DFT results

We ran HSE06 on P on C's site next to a vacancy of Si in 4H-SiC [P63mc] (remark: P_C–v_Si(-1) can rearrange into a lower defect; P_C–v_Si can rearrange into a lower defect) and found that its total magnetization for charge state q = -1 is 0 μB.